compound  space group  system  theory  remark  result
Mn₂Ni₄PtPd  Pmmm  -  HSE  doubtful: it relaxed to a cell whose proportions differ from the given one's by over 8%  atomic volume 13.3 Å^3/atom
YPt₂Ge₂  P4/nmm  at 6 GPa  rev-vdW-DF2  -  DOS within ~0.2 eV of E_F 0.493 states/eV per atom
FePt₃Ni₁₂  P4/mmm  -  GGA-PBEsol  -  enthalpy of formation -0.07 eV per atom
KMnCl₃  Pm3̄m  at 2 GPa  DD-r2SCANH  -  net magnetization 0.00 Bohr magnetons per atom
ZrRuSi  Pnma  +2.4% uniaxial strain along [001], other dimensions held  SevenNet-0 (machine-learned potential)  -  strain-induced change in total energy 6.377 meV atom⁻¹; uniaxial stress (+ tensile, − compressive) 5.105 GPa
La₂CoSiGe  Cm  -  GGA-PBEsol  -  calculated bandgap energy 0.00 eV
Gd₄Fe₃CoSi₄  I4̄2m  -  PBEsol+SOC  -  net magnetization 2.39 Bohr magnetons per atom
Ga₂B₂N₃Sb  P3m1  on the lattice of Ga2B2N3As  HSE  -  calculated bandgap energy 0.00 eV